DFT results

[RPBE] diffusion of the pair of substitutional Ge and a vacancy on Si sites along the (114)[1-10] symmetric tilt grain boundary in C11b WSi2 (remark: not checked against measurements; may be too low, as the bulk's cell is small): migration barrier in the easiest direction minus the bulk's, plus the segregation energy = -1.26 eV
[DFT-r2SCAN] diffusion of the Si self-interstitial along the coincidence interface of tetragonal MoSi2(110) with N-terminated TiN(111), 4:9 lattice match, 0.1° rotation, strains of 0.9% and 0.6% in TiN (remark: this method missed its lab check; an idealized interface): migration barrier in the easiest direction minus the bulk's, plus the segregation energy = -4.86 eV